DFT results

Pd4Cu4Ag [P-1, No. 2]; r2SCAN meta-GGA; interband ε2 (3 eV) 10; interband ε2 (5 eV) 5.7